[PBEsol] Co1 Pd3 Pt1 Ru5 (#25): density of states within about 0.2 eV of the Fermi level = 1.340 states/eV per atom, spin polarisation near the Fermi level = 0.02 %, largest spin moment on one atom = 1.376 μB